DFT-HSE06 predicts that Sc3Ti3In2 (Amm2, No. 38) (remark: doubtful) has a formation energy of -0.29 eV/atom. DFT-PBEsol predicts that NbWMoC3 (Cm, No. 8) has a formation energy of -0.22 eV/atom. optB88-vdW predicts that WRuIr2 (Cmcm) (remark: doubtful: it includes the strain energy of another functional's geometry) has a formation energy of -0.32 eV/atom. BEEF-vdW gives Y2RuZn2 (I4/mmm) a formation energy of -0.34 eV/atom. DFT-HSE06 predicts that Ba6SnS8 (Fm-3m, No. 225) (remark: doubtful: it includes the strain energy of another functional's geometry) has a formation energy of -1.90 eV/atom. DFT-PBEsol predicts that LaYAl2 (P4/mmm, No. 123) has a formation energy of -0.39 eV/atom. optB88-vdW predicts that chalcopyrite AuInTe2 has a formation energy of -0.07 eV/atom. DFT-PBEsol gives Pb2MgSn3Se6 (C2/m, No. 12) a formation energy of -0.58 eV/atom. MS1 predicts that Nb2RuAl3 (P63/mmc, No. 194) (remark: doubtful: it includes the strain energy of another functional's geometry) has a formation energy of -0.50 eV/atom. DFT (LDA) gives CsBeBr3 (Cmc21, No. 36) (remark: doubtful: it relaxed to a cell whose proportions differ from the given one's by over 8%) a formation energy of -1.67 eV/atom. DFT-PBEsol predicts that Cs2AgRhCl6 (Fm-3m, No. 225) has a formation energy of -1.23 eV/atom. DFT-PBEsol gives Pb2SnS2Se (P3m1, No. 156) a formation energy of -0.52 eV/atom. SevenNet-l3i5 (machine-learned potential) gives Ni2InAuSn2 (P-4m2) a formation energy of -0.15 eV/atom. DFT-HSE06 gives Hg3MgSe4 (R3m, No. 160) (remark: doubtful: it includes the strain energy of another functional's geometry) a formation energy of -0.58 eV/atom. SCAN predicts that Hf2Cr3Mn (R-3m, No. 166) has a formation energy of -0.09 eV/atom. DFT-PBEsol gives Sr8RuIr3 (Pm-3m, No. 221) a formation energy of 0.13 eV/atom. r2SCAN+rVV10 gives Co3Al2Ge2 (Immm, No. 71) a formation energy of -0.26 eV/atom. OFR2 predicts that Ru2Ti2CN (Pm, No. 6) (remark: doubtful: it includes the strain energy of another functional's geometry) has a formation energy of -0.63 eV/atom. revTPSS gives ScAgSSe (Cm) (remark: doubtful: it includes the strain energy of another functional's geometry) a formation energy of -1.17 eV/atom. DFT-HSE06 gives Ga3In2As4Sb (Cm, No. 8) a formation energy of -0.36 eV/atom. r2SCAN+SOC predicts that Zn7STe6 (R-3m, No. 166) (remark: doubtful: it includes the strain energy of another functional's geometry) has a formation energy of -0.26 eV/atom. DFT-r2SCAN predicts that GaAlB2N4 (Cm, No. 8) has a formation energy of -0.95 eV/atom. DFT-HSE06 gives SrCaSn2S4 (P2/m) a formation energy of -1.29 eV/atom. DFT-PBEsol gives LaSc4 (I4/mmm, No. 139) a formation energy of 0.07 eV/atom. DFT-PBEsol predicts that Rb2AgIrCl6 (I4/m) has a formation energy of -1.14 eV/atom. rVV10 predicts that 1T-CrTe2 has a formation energy of -0.13 eV/atom. SevenNet-l3i5 (machine-learned potential) gives Mo2Si (I4/mcm) a formation energy of -0.38 eV/atom. r2SCAN+rVV10 gives AgCuAl2O4 (P-6m2, No. 187) a formation energy of -2.28 eV/atom. DFT-HSE06 predicts that BaS2 (Immm, No. 71) has a formation energy of -1.56 eV/atom. vdW-DF-C09 gives Hf2SnS3Se3 (P3m1) (remark: doubtful: it includes the strain energy of another functional's geometry) a formation energy of -1.23 eV/atom. PET-OMAD-S (machine-learned potential) gives CdHg4S4Se (R3m, No. 160) a formation energy of -0.26 eV/atom. DFT-PBEsol gives Ga4Se7S (P1, No. 1) a formation energy of -0.41 eV/atom.